Calculations on a neutral aluminum-on-gallium antisite defect (site 3 of 3) in trigonal In4Ga3AlN8 [P3m1, No. 156] (48-atom supercell) with GGA-PBEsol yield a calculated occupied-unoccupied gap of 0.183 eV and a calculated maximum gap around the Fermi energy of 0.235 eV.
Calculations on a sulfur dopant on an arsenic site in chalcopyrite ZnSnAs2 [I-42d, No. 122] (25% S substitution) with LDA+SOC yield a calculated occupied-unoccupied gap of 0.000 eV.
With HSE06+D3(BJ), we obtain for a neutral tin vacancy (site 2 of 2) in monoclinic MgCdSn2O6 [Cm, No. 8] (30-atom supercell) a calculated occupied-unoccupied gap of 0.784 eV, a net magnetic moment of the simulation cell (spin only) of 4 μB and a largest local magnetic moment (spin contribution) of 0.909 μB.
With GGA-PBEsol, we obtain for P substituting for O in wurtzite ZnO [P63mc] (1 in 18) a calculated occupied-unoccupied gap of 0.000 eV.
With GGA-PBE, we obtain for a neutral hydrogen interstitial in cubic SrSi2 [P4_332, No. 212] (24-atom supercell) a calculated occupied-unoccupied gap of 0.000 eV.
With GGA-PBE, we obtain for a neutral In interstitial in In4Sb3As [P-43m] (32-atom cell) a calculated occupied-unoccupied gap of 0.000 eV.
With GGA-PBEsol, we obtain for a boron dopant on a silicon site (site 2 of 3) in monoclinic ordered Sn0.125Si0.375Ge0.5 [Cm, No. 8] (8.33% B substitution) a calculated occupied-unoccupied gap of 0.000 eV.
With PBE+D3, we obtain for a neutral hydrogen interstitial in tetragonal ordered In0.625Ga0.375N [P-4, No. 81] (32-atom supercell) a calculated occupied-unoccupied gap of 0.000 eV.
Calculations on a bromine dopant on a tellurium site (site 1 of 2) in a sheet of MoSeTe (12.5% Br substitution) with r2SCAN meta-GGA yield a calculated occupied-unoccupied gap of 0.000 eV.
With PBE+D3(BJ), we obtain for a neutral antimony-on-indium antisite defect in orthorhombic InGaAlSb3 [Imm2, No. 44] (biaxial ε∥ = +2% on (100) ≡ {100}_tet, 30 atoms/cell) a calculated occupied-unoccupied gap of 0.126 eV.
With PBE+D3(BJ), we obtain for a neutral sulfur vacancy in 2H-MoS2 (biaxially strained by +2% in the (0001) plane, cell of 24 atoms) a calculated occupied-unoccupied gap of 0.055 eV.
Calculations on an arsenic dopant on a selenium site (3-fold site) in rhombohedral Bi2Se3 [R-3m, No. 166] (4.76% As substitution) with PBE+D3 yield a calculated occupied-unoccupied gap of 0.000 eV.
With GFN1-xTB (tight binding), we obtain for a neutral silicon vacancy (site 7 of 10) in triclinic SnGeSi10 [P1, No. 1] (24-atom supercell) a calculated occupied-unoccupied gap of 0.000 eV.
Calculations on a neutral nitrogen vacancy in trigonal AlBNP [P3m1, No. 156] (36-atom supercell, -1% in-plane biaxial strain, (0001)-oriented in the ordered crystal's frame) with HSE03 yield a calculated occupied-unoccupied gap of 0.000 eV.
Calculations on a neutral barium vacancy in tetragonal Ba2AlTaO6 [P4/mmm, No. 123] (40-atom supercell) with HSE06 hybrid DFT yield a calculated occupied-unoccupied gap of 0.000 eV and a largest local magnetic moment (spin contribution) of 0.301 μB.
Calculations on a neutral germanium vacancy (site 7 of 7) in monoclinic Ge7Si5 [Cm, No. 8] (36-atom supercell) with r2SCAN meta-GGA yield a calculated occupied-unoccupied gap of 0.000 eV.
Calculations on a neutral lithium interstitial in tetragonal ordered Zr0.75Ti0.25O2 [I-42m, No. 121] (24-atom supercell) with GGA-PBE yield a calculated occupied-unoccupied gap of 0.000 eV.
With r2SCAN meta-GGA, we obtain for a nitrogen dopant on an oxygen site (site 5 of 7) in rhombohedral Cd2Zn5O7 [R3m, No. 160] (14.3% N substitution) a calculated occupied-unoccupied gap of 0.000 eV.
Calculations on a substitutional aluminum impurity in hexagonal-diamond Ge [P6_3/mmc, No. 194] (6.25% Al-doped, under +2.4% (0001) epitaxial strain) with SCAN yield a calculated occupied-unoccupied gap of 0.000 eV.
Calculations on Pt substituting for Au in RbAu [Pm-3m] (6.25% Pt) with GGA-PBEsol yield a calculated occupied-unoccupied gap of 0.000 eV.
With GGA-PBEsol, we obtain for a vanadium dopant on a tungsten site (site 2 of 3) in monoclinic ordered W0.5Mo0.5Si2 [P2, No. 3] (1 of 6 replaced) a calculated occupied-unoccupied gap of 0.000 eV.
Calculations on a lead dopant on a gallium site in rhombohedral ordered Sc0.5Ga0.5N [R-3m, No. 166] (1 of 7 replaced) with PBE0 yield a calculated occupied-unoccupied gap of 1.671 eV, a net magnetic moment of the simulation cell (spin only) of 1 μB and a largest local magnetic moment (spin contribution) of 0.284 μB.
Calculations on a germanium dopant on a nitrogen site (site 6 of 6) in trigonal ordered Ga0.5Al0.5N [P3m1, No. 156] (1 of 24 replaced) with DFT-LDA yield a calculated occupied-unoccupied gap of 0.000 eV.
With GGA-PBE, we obtain for an antimony dopant on a tin site in rhombohedral K2Sn2O3 (1 of 8 replaced) a calculated occupied-unoccupied gap of 0.000 eV.